Calculated properties

## cubic RuSi (ruthenium monosilicide) (space group No. 221), (111) equi-biaxial tensile straining with free Poisson relaxation perpendicular to the plane
r²SCAN results
remark: past the first instability in r2SCAN
interatomic distance of the most elongated Ru-Si neighbor pair at 6% applied biaxial strain: 2.646 angstrom
interatomic distance of the most elongated Ru-Si neighbor pair at 8% applied biaxial strain: 2.689 angstrom
interatomic distance of the most elongated Ru-Si neighbor pair at 10% applied biaxial strain: 2.733 angstrom
interatomic distance of the most elongated Ru-Si neighbor pair at 12% applied biaxial strain: 2.777 angstrom
interatomic distance of the most elongated Ru-Si neighbor pair at 14% applied biaxial strain: 2.822 angstrom
interatomic distance of the most elongated Ru-Si neighbor pair at 16% applied biaxial strain: 2.867 angstrom

## 180°-rotated PbBr2 homobilayer of CdI2 type in the AbC AcB stacking, stacking sequence read from the bottom up, capital letters denote anions
r2SCAN+rVV10 results
interlayer distance between facing atomic planes: 2.984 angstrom
wavenumber of the rigid-layer shear mode: 13.2 1/cm
interlayer breathing frequency ωLB in the rigid-layer model: 22.1 1/cm

## cubic Si (silicon) (space group No. 227), He on an interstitial site at the Frank sessile partial dislocation of interstitial type, Burgers vector 1/3⟨111⟩, line along ⟨110⟩, fault plane (111), core structure: 5/7 ring, with every atom fourfold, one defect per 15.4 Å of line
HSE06 on r2SCAN geometries results
remark: the same calculation in r2SCAN missed its lab check
dislocation binding energy of the defect with charge 0, positive if attractive: 0.37 eV

## slab model of the orthorhombic Pca21 ZrO2 (100) surface (free-standing, 6 cation layers), c-axis polarization, (1×2) surface cell, unpassivated, 1 Sn on Zr sites in a 51 Å² cell, dopants in the second cation layer
r2SCAN+rVV10 results
remark: not checked against measurements
mean change on doping in the bond vectors of cation layer 1, counted from the face near the dopants: 0.08 angstrom
mean change on doping in the bond vectors of cation layer 2, counted from the face near the dopants: 0.12 angstrom
mean change on doping in the bond vectors of cation layer 3, counted from the face near the dopants: 0.04 angstrom
mean change on doping in the bond vectors of cation layer 4, counted from the face near the dopants: 0.01 angstrom
mean change on doping in the bond vectors of cation layer 5, counted from the face near the dopants: 0.01 angstrom
mean change on doping in the bond vectors of cation layer 6, counted from the face near the dopants: 0.00 angstrom

## bare (-111) surface of monoclinic HfO2, surface Hf atom (bonded to 6 O and H; 1.4 Å below the adsorbate-free surface's top heavy atom) beside intact adsorbed SiH2(NHtBu)2, at a coverage of 0.76/nm²
PBEsol ΔSCF on r2SCAN+rVV10 geometries results
remark: its lab check passed, but had no case like this; at best metastable, as a reacted form is lower; less sure for a transition metal in a compound
Hf 4f7/2 core-level shift with respect to the substrate line: 0.03 eV

## reaction Ru(EtCp)2* + O* → Ru(cyclo[C(CHCH3)CHCHCHCH])(EtCp)* + OH* on Ru(0001)
harmonic transition-state theory on r2SCAN+rVV10//rev-vdW-DF2 results
remark: the same calculation in rev-vdW-DF2 missed its lab check on barriers; an adsorbate's ring lies on the surface, and has nearly left its metal; no saddle, and the path may rise further
log10 of the site-normalized backward rate constant in s⁻¹ at unit coverages, 300 °C: -12.4

## amorphous gallium-zinc oxide (1:1 Ga:Zn), O atom (bonded to 3 Ga and 1 Zn; to 2 Ga and 1 Zn without the defect; 3.54 Å from the defect) at an O vacancy holding one H (charge -1; as H on metal; the missing O was bonded to 1 Ga and 3 Zn; nearest metals Zn at 1.7 Å, Zn at 1.9 Å, Ga at 2.2 Å, Zn at 2.6 Å and Ga at 3.2 Å)
r²SCAN results
remark: such values missed their lab check; a learned potential made the glass; metals trap two of the electrons
NQCC C_Q for ¹⁷O: 2.87 MHz
ηQ: 0.43

## ZnO (zinc oxide), As substituting for O, μ_tot(q = +1) = 2 μB, μ_tot(q = 0) = 1 μB
HSE06 + one-dimensional multiphonon theory results
remark: from an extrapolated curve; depends on where the coupling is taken; such values missed their lab check badly, and real capture can be far faster
σp(T = 300 K) for direct multiphonon capture of a hole at a defect of charge 0: 3e-17 cm²
σp(T = 150 K) for direct multiphonon capture of a hole at a defect of charge 0: 1.2e-17 cm²
σp(T = 450 K) for direct multiphonon capture of a hole at a defect of charge 0: 7.5e-17 cm²
hole capture coefficient Cp at 300 K by direct multiphonon capture, initial charge state 0: 2.7e-10 cm³/s
Ea of the hole-capture cross-section σp(T) around 300 K (initial charge state q = 0): 0.05 eV

## hexagonal lanthanum oxide (space group No. 164), Al substituting for La, q = +1, point group C1, approximately Cs
HSE06 at r2SCAN's lattice results
⟨d(Al–O)⟩ over 4 O neighbors of the defect Al: 1.799 angstrom

## amorphous InGaZnO4 with 6.9 OH per nm², band of the W-F stretch of F bonded to W (mixed with the W-O stretch of OH bonded to Ga and W; skeletal bend at W bonded to five F and two O; the 3rd highest in wavenumber of 3 such; one mode per cell) at the reacting site before the step O-WF5* + H2O → O-WF4(OH)* + HF (earlier: WF6 binds at O-H and loses F as HF), 1.2 nm² cell
rev-vdW-DF2 results
remark: such values missed their lab check in r2SCAN+rVV10; one small patch, and a learned potential made the glass
harmonic vibrational wavenumber ν̃: 468 1/cm

## gaseous Ti(NEtMe)3, name: tris(ethylmethylamido)titanium
G0W0@ωB97X-D3(BJ)//ωB97X-D3(BJ) results
remark: not checked against measurements
EB of occupied level 7 (numbered from the HOMO, degenerate levels grouped): 12.4 eV
EB of occupied level 8 (numbered from the HOMO, degenerate levels grouped): 12.4 eV
EB of occupied level 9 (numbered from the HOMO, degenerate levels grouped): 12.8 eV
EB of occupied level 10 (numbered from the HOMO, degenerate levels grouped): 13.2 eV
EB of occupied level 11 (numbered from the HOMO, degenerate levels grouped): 13.6 eV
EB of occupied level 12 (numbered from the HOMO, degenerate levels grouped): 13.7 eV

## the aqueous oxidation of the Si-Si bond of SiH(OH)-SiH2 in the ring SiH(OH)(SiH2)3 (a cluster model of amorphous silicon) by HO2⁻, 3 further explicit waters, etchant at 1 mol/L, multistep oxidation
DLPNO-CCSD(T)/CBS//B3LYP-D4 plus ωB97M-V/SMD solvation results
remark: this method missed its lab check
Gibbs energy of activation at 25 °C taken as the largest increase from the reactants or any preceding minimum on or off the reaction path: 29.1 kJ mol⁻¹
common logarithm of the transition-state theory (TST) rate per bond per second in 1 molar etchant at 25 °C: 7.7